compound; symmetry; case; functional; average DOS within approximately ±0.2 eV of the Fermi level [states/eV per atom]
Sc₂InS (scandium indium sulfide); -; (112̄0)-cut slab, approximately 9 Å thick, indexed in the unit cell of the ordered structure; r²SCAN; 0.690
LaZnSi; P63/mmc; (11-20) surface, 4.2 Å film; r²SCAN; 0.980